Ga4InAlCu2La2 (Pmm2, #25), biaxial ε_∥ = +0.75%, (100) plane by vdW-DF-C09 → density of states within about 0.2 eV of the Fermi energy 0.287 states/eV per atom
ZrPdAuIn (F-43m), -1% biaxial strain in the (111) plane by DFT (PBEsol) → density of states within about 0.2 eV of the Fermi energy 0.432 states/eV per atom, avg. Fermi velocity v<sub>F</sub> 5.792 10⁵ m/s, E<sub>strained</sub> − E<sub>unstrained</sub> 3.343 meV/atom, average in-plane stress (σ<sub>xx</sub> + σ<sub>yy</sub>)/2 (tensile > 0) -2.694 GPa
BaCu<sub>2</sub>P<sub>2</sub> (P4/nmm) by r2SCAN-L (remark: doubtful) → density of states within about 0.2 eV of the Fermi energy 0.412 states/eV per atom
BeSn<sub>2</sub>ZnTe<sub>4</sub> (C2/m), -3% biaxial strain in the (001) plane, other dimensions held by DFT (PBEsol) → density of states within about 0.2 eV of the Fermi energy 0.288 states/eV per atom, average in-plane stress (σ<sub>xx</sub> + σ<sub>yy</sub>)/2 (tensile > 0) -4.109 GPa
Fe<sub>5</sub>CoPd<sub>2</sub>Ni<sub>2</sub> (P4/mmm), -1% biaxial strain in the (001) plane by DFT (PBEsol) → density of states within about 0.2 eV of the Fermi energy 0.853 states/eV per atom, spin polarization P close to the Fermi level -56.48 %, max. atomic spin moment m<sub>s</sub> 2.867 μ_B, E<sub>strained</sub> − E<sub>unstrained</sub> 0.773 meV/atom, average in-plane stress (σ<sub>xx</sub> + σ<sub>yy</sub>)/2 (tensile > 0) -1.762 GPa
TiMnTe<sub>4</sub> (P-3m1), +3% biaxial strain in the (0001) plane by r2SCAN+rVV10 → density of states within about 0.2 eV of the Fermi energy 0.517 states/eV per atom, spin polarization P close to the Fermi level 59.89 %, max. atomic spin moment m<sub>s</sub> 3.631 μ_B, E<sub>strained</sub> − E<sub>unstrained</sub> 11.11 meV/atom, average in-plane stress (σ<sub>xx</sub> + σ<sub>yy</sub>)/2 (tensile > 0) 2.053 GPa
VMn<sub>2</sub>Si (P4/mmm) by DFT (LDA) → density of states within about 0.2 eV of the Fermi energy 0.939 states/eV per atom, avg. Fermi velocity v<sub>F</sub> 2.376 10⁵ m/s, spin polarization P close to the Fermi level -20.30 %, max. atomic spin moment m<sub>s</sub> 0.280 μ_B
Hf<sub>2</sub>ZrCo (Cmc2<sub>1</sub>), -0.8% uniaxial strain along [100] by DFT (r2SCAN) → density of states within about 0.2 eV of the Fermi energy 1.167 states/eV per atom, E<sub>strained</sub> − E<sub>unstrained</sub> 0.311 meV/atom, axial stress under uniaxial loading (tensile positive) -0.904 GPa
Sc3O (R-3c) by r2SCAN+rVV10 → density of states within about 0.2 eV of the Fermi energy 1.049 states/eV per atom
fcc Ni, +0.5% biaxial strain in the (110) plane by DFT (r2SCAN) → density of states within about 0.2 eV of the Fermi energy 1.417 states/eV per atom, avg. Fermi velocity v<sub>F</sub> 3.220 10⁵ m/s, spin polarization P close to the Fermi level -80.56 %, max. atomic spin moment m<sub>s</sub> 0.760 μ_B [experiment: unstrained Ni (fcc, Fm-3m): ordered moment = 0.6 μB (for Ni, 0 K, neutron diffraction)]
CaWMnP2 (I-4m2), +2% uniaxial strain along [100], other dimensions held by MVS → density of states within about 0.2 eV of the Fermi energy 0.470 states/eV per atom, spin polarization P close to the Fermi level -18.52 %, max. atomic spin moment m<sub>s</sub> 3.168 μ_B
Fe<sub>5</sub>SbAs<sub>3</sub> (Imm2) by hybrid DFT (HSE06) → density of states within about 0.2 eV of the Fermi energy 0.278 states/eV per atom, spin polarization P close to the Fermi level 1.36 %, max. atomic spin moment m<sub>s</sub> 2.887 μ_B
FeIrPdGa (F-43m) by DFT (r2SCAN) → density of states within about 0.2 eV of the Fermi energy 0.719 states/eV per atom, avg. Fermi velocity v<sub>F</sub> 3.268 10⁵ m/s, spin polarization P close to the Fermi level -54.00 %, max. atomic spin moment m<sub>s</sub> 3.368 μ_B
VCoGe<sub>2</sub> (P4/nmm) by DFT (LDA) → density of states within about 0.2 eV of the Fermi energy 0.799 states/eV per atom
A15 V3Si (Pm-3n), +0.75% uniaxial strain along [111] by optB86b-vdW → density of states within about 0.2 eV of the Fermi energy 1.551 states/eV per atom
Hf<sub>2</sub>TlC (P6<sub>3</sub>/mmc) by AM05 → density of states within about 0.2 eV of the Fermi energy 0.248 states/eV per atom
HfBi (P2<sub>1</sub>3) by mBEEF → density of states within about 0.2 eV of the Fermi energy 0.443 states/eV per atom
TiReS<sub>3</sub>Se (R3m) by DFT (LDA) → density of states within about 0.2 eV of the Fermi energy 0.791 states/eV per atom, max. atomic spin moment m<sub>s</sub> 0.001 μ_B
AuCu<sub>8</sub> (I4/mmm) by DFT (PBEsol) → density of states within about 0.2 eV of the Fermi energy 0.296 states/eV per atom, G<sub>Hill</sub> 55.47 GPa, polycrystalline Young's modulus (Hill) 150.0 GPa, C<sub>11</sub> 266.3 GPa, C<sub>12</sub> 95.96 GPa, C<sub>13</sub> 148.0 GPa
SnHg<sub>3</sub>STe<sub>3</sub> (P3m1) by DFT (PBEsol) → density of states within about 0.2 eV of the Fermi energy 0.078 states/eV per atom
SrAuAs (P-6m2), +2.4% biaxial strain in the (0001) plane by hybrid DFT (HSE06) → density of states within about 0.2 eV of the Fermi energy 0.082 states/eV per atom, E<sub>strained</sub> − E<sub>unstrained</sub> 15.76 meV/atom, average in-plane stress (σ<sub>xx</sub> + σ<sub>yy</sub>)/2 (tensile > 0) 4.082 GPa
Cr<sub>2</sub>PdS<sub>6</sub> (P-31m), at 2 GPa by hybrid DFT (HSE06) → density of states within about 0.2 eV of the Fermi energy 0.264 states/eV per atom, spin polarization P close to the Fermi level 48.59 %, max. atomic spin moment m<sub>s</sub> 2.789 μ_B
SrCrFeP<sub>2</sub> (I-4m2) by TPSS → density of states within about 0.2 eV of the Fermi energy 0.535 states/eV per atom, spin polarization P close to the Fermi level -18.57 %, max. atomic spin moment m<sub>s</sub> 1.838 μ_B
SnPtS<sub>2</sub>Te<sub>2</sub> (P2/m), -2.4% biaxial strain in the (001) plane by SCAN → density of states within about 0.2 eV of the Fermi energy 0.206 states/eV per atom